{"compound": "magnesium chromium arsenide (MgCrAs)", "space_group": "P4/nmm", "method": "r2SCAN+rVV10", "largest atomic moment [μB]": 3.36, "magnetisation [T]": 0.00, "size of the spin polarisation at Fermi level [%]": 0.0, "lead of parallel spins over the best other order [meV per magnetic atom]": -429}
{"compound": "NaMnInS3", "space_group": "R3m", "method": "r2SCAN", "magnetic moment [μB per atom]": 0.00}
{"compound": "Li3Fe2P3O8", "space_group": "Pm", "system": "element: Fe", "method": "PBEsol+U+V", "mean U by linear response [eV]": 7.10, "mean V to the ligands by linear response [eV]": 1.19, "d share of the valence-band top by PBEsol+U+V [%]": 3}
{"compound": "chromium nitride (CrN2)", "space_group": "P63/mmc", "method": "PBE", "density [g/cm³]": 5.59, "energy above competing phases [meV/atom]": 28, "cohesive energy [eV/atom]": 5.21}